- As2NiPdY2 (Pmc21, orthorhombic), -0.8% [010] uniaxial strain: PBEsol mean atomic volume 18.5 Å³ per atom